Computed values

Cu3AuI4 [P-43m]
functional: N12
incompressibility: 39 GPa

Li$_2$Sr$_2$Te$_5$Th [C2/m]
functional: DFT-r2SCAN
mean atomic volume: 33 Å³/atom

Nb$_4$NiRu [P2/m]
functional: DFT-PBEsol
remark: doubtful: it relaxed to a cell whose proportions differ from the given one's by over 8%
calculated bandgap: 0.0 eV

Bi$_2$Ni [C2/m], at p = 0.5 GPa
functional: DFT-PBEsol
lowest ω$_{opt}$(Γ) (< 0 if imaginary): 58.73 cm⁻¹

Al$_2$MgSe$_4$ [I-42m]
functional: GAM
lowest ω$_{opt}$(Γ) (< 0 if imaginary): 95.86 cm⁻¹
mean clamped-ion dielectric constant: 5.291
orientationally averaged refractive index in the long-wavelength limit: 2.300
Δn (n$_e$ − n$_o$): -0.095

AgMgNaS$_4$Sn [I-4]
functional: BLYP
conduction-band effective mass: 0.26 m_e

ordered Hf$_{0.5}$ZrTi$_{0.5}$N [Pm]
functional: DFT-PBEsol
density of states within about 0.2 eV of the Fermi energy: 0.484 states/eV per atom
G$_H$: 102.2 GPa
isotropic Young's modulus in the Voigt–Reuss–Hill (VRH) scheme: 261.3 GPa
direction-averaged Drude plasma frequency: 3.708 eV
orientationally averaged ρλ figure of merit: 15.01 10⁻¹⁶ Ω m²
VRH Poisson's ratio: 0.279

AlBaMgSn$_2$ [I-4m2], [001]–[100] shear strain: +0.75%
functional: TASK
density of states within about 0.2 eV of the Fermi energy: 0.349 states/eV per atom

Pb2ZrTiO6 [Cm]
functional: DFT (LDA)
m$_h$* (harmonic average over directions): 0.565 m_e

GaNbO$_4$ [C2/m], +4.5% biaxial strain parallel to (010), zero out-of-plane strain
functional: DFT-HSE06
calculated lowest direct band-gap energy E$_{dir}$: 5.462 eV
strain energy E$_s$: 55.78 meV atom⁻¹
mean biaxial stress (tension positive): 13.69 GPa

CaCs$_2$I$_4$ [I4/mmm]
functional: DFT-HSE06
calculated bandgap: 4.8 eV

BaMgTe2 [Cmcm]
functional: DFT-HSE06
calculated lowest direct band-gap energy E$_{dir}$: 2.457 eV

BaPb$_2$SnTe$_4$ [P2/m]
functional: DFT-HSE06
calculated bandgap: 1.1 eV

LiSbSr [P4/nmm]
functional: SOGGA
remark: doubtful
m$_h$* (harmonic average over directions): 0.252 m_e

CdAg5 [F-43m]
functional: MACE-MPA-0 (machine-learned potential)
mean atomic volume: 20 Å³/atom

CoMnRhTa [I-4m2]
functional: MACE-MPA-0 (machine-learned potential)
mean atomic volume: 14 Å³/atom

AlCuSSe [Cm]
functional: DFT-PBEsol
calculated bandgap: 0.0 eV

ordered MgSe$_{0.5}$Te$_{0.5}$ [I-42d]
functional: DFT-PBEsol
mean atomic volume: 30 Å³/atom

Ga2Si2O7 [C2/m], on the lattice of Al2Si2O7
functional: DFT-HSE06
calculated lowest direct band-gap energy E$_{dir}$: 6.290 eV

Co2NiSi3P6 [C2], at 8 GPa
functional: DFT-HSE06
remark: doubtful: the cells may differ in a second way, such as a distortion that only some of them made, so their differences needn't come from the stated change
lowest ω$_{opt}$(Γ) (< 0 if imaginary): 68.01 cm⁻¹

Al$_3$BiIn$_3$P$_5$ [P3m1]
functional: DFT-r2SCAN
mean atomic volume: 25 Å³/atom

epsilon-CW$_2$
functional: DFT-HSE06
remark: doubtful: it includes the strain energy of another functional's geometry
ΔH$_f$: 0.0 eV/atom
observed: CW2 (P-3m1): formation enthalpy -26.4 kJ/mol (298 K)

ordered Mg$_{0.5}$Cd$_{0.25}$Zn$_{0.25}$Se$_{0.5}$S$_{0.5}$ [C2]
functional: PBEsol+U
remark: doubtful: it includes the strain energy of another functional's geometry
energy relative to the composition-weighted average of Mg$_2$CdZnSe$_4$ and Mg$_2$CdZnS$_4$ in their I-42m forms: 3.670 meV atom⁻¹

Mg$_2$P$_2$Sr [P-3m1], uniaxial strain ε = +1.6% along [0001]
functional: DFT-PBEsol
mean atomic volume: 23 Å³/atom